DFT results

r2SCAN meta-GGA gives tetragonal Sn2Ru2LaSr (space group P4mm) (remark: doubtful) an electron-phonon resistivity at 300 K of 109 μΩ·cm.
r2SCAN meta-GGA predicts that hexagonal Ga3PtSc3Si2 (space group P-62m) has an electron-phonon resistivity at 300 K of 61 μΩ·cm.
r2SCAN meta-GGA predicts that orthorhombic Ir3Ru (space group Cmmm) has an electron-phonon resistivity at 300 K of 6 μΩ·cm.
DFT (PBEsol) predicts that MgZr3N4 (space group I4/mmm) has an electron-phonon resistivity at 300 K of 18 μΩ·cm.
r2SCAN meta-GGA predicts that tetragonal Mo2V3 (space group I4/mmm) has an electron-phonon resistivity at 300 K of 14 μΩ·cm.
DFT (PBEsol) gives tetragonal PdSrSi3 (space group I4mm) an electron-phonon resistivity at 300 K of 19 μΩ·cm.
Experimentally, Al (fcc, Fm-3m) has a resistivity of 2.67 μΩ cm (293 K). DFT (PBEsol) predicts that hcp Al (space group P63/mmc) has an electron-phonon resistivity at 300 K of 3 μΩ·cm.
Experiment gives W (Im-3m) a resistivity of 5.65 μΩ cm (bulk). DFT (PBEsol) predicts that α-W has an electron-phonon resistivity at 300 K of 5 μΩ·cm.
r2SCAN meta-GGA predicts that NbIrNiZn (space group I-4m2) (remark: doubtful) has an electron-phonon resistivity at 300 K of 40 μΩ·cm.
DFT (PBEsol) gives Ba2SrNa (space group F-43m) (on the lattice of Ba2SrCa) an electron-phonon resistivity at 300 K of 110 μΩ·cm.
r2SCAN meta-GGA predicts that orthorhombic Cu3Ag (space group Pmmm) has an electron-phonon resistivity at 300 K of 2 μΩ·cm.
r2SCAN meta-GGA gives hexagonal Ru2Re (space group P63/mmc) an electron-phonon resistivity at 300 K of 9 μΩ·cm.
r2SCAN meta-GGA gives tetragonal Pd2CaSiAs (space group I4mm) an electron-phonon resistivity at 300 K of 30 μΩ·cm.
DFT (PBEsol) predicts that hexagonal InTi3C2 (space group P63/mmc) has an electron-phonon resistivity at 300 K of 14 μΩ·cm.
DFT (PBEsol) gives Au5AgZn (space group P4/mmm) an electron-phonon resistivity at 300 K of 6 μΩ·cm.
r2SCAN meta-GGA predicts that tetragonal Ti2SiSb3 (space group P-4m2) has an electron-phonon resistivity at 300 K of 39 μΩ·cm.
DFT (PBEsol) gives tetragonal AlZr6Ag (space group P4/mmm) an electron-phonon resistivity at 300 K of 64 μΩ·cm.
r2SCAN meta-GGA gives tetragonal Sn3PtBa (space group I4mm) (fixed BaPtGe3 cell) an electron-phonon resistivity at 300 K of 15 μΩ·cm.
DFT (PBEsol) predicts that orthorhombic ordered Ti0.25Hf0.25Zr0.5 (space group Cmmm) has an electron-phonon resistivity at 300 K of 42 μΩ·cm.
DFT (PBEsol) predicts that orthorhombic RhIr2Ru3Mo2 (space group Amm2) has an electron-phonon resistivity at 300 K of 10 μΩ·cm.
DFT (PBEsol) gives trigonal Ga2PdPt3Y2 (space group P3m1) an electron-phonon resistivity at 300 K of 21 μΩ·cm.
DFT (PBEsol) gives tetragonal GaAuBa4 (space group P4/mmm) an electron-phonon resistivity at 300 K of 82 μΩ·cm.
r2SCAN meta-GGA predicts that tetragonal SnInMg2Sr (space group I4mm) has an electron-phonon resistivity at 300 K of 15 μΩ·cm.
r2SCAN meta-GGA predicts that HfVW2 (space group Cmmm) has an electron-phonon resistivity at 300 K of 18 μΩ·cm.
r2SCAN meta-GGA gives rhombohedral Al2Y2Se (space group R-3m) an electron-phonon resistivity at 300 K of 46 μΩ·cm.
r2SCAN meta-GGA gives tetragonal AlCu2Ni (space group P4/mmm) an electron-phonon resistivity at 300 K of 7 μΩ·cm.
r2SCAN meta-GGA gives tetragonal CuPtMg4 (space group I422) an electron-phonon resistivity at 300 K of 8 μΩ·cm.
DFT (PBEsol) predicts that TaZrC2 (space group R3m) has an electron-phonon resistivity at 300 K of 54 μΩ·cm.
r2SCAN meta-GGA gives cubic InPtLi2 (space group F-43m) an electron-phonon resistivity at 300 K of 9 μΩ·cm.
r2SCAN meta-GGA gives Mo2N (space group Pmmn) an electron-phonon resistivity at 300 K of 26 μΩ·cm.
r2SCAN meta-GGA gives hexagonal VHf3N4 (space group P-6m2) an electron-phonon resistivity at 300 K of 95 μΩ·cm.
DFT (PBEsol) predicts that HfRhPtGa (space group I-4m2) has an electron-phonon resistivity at 300 K of 23 μΩ·cm.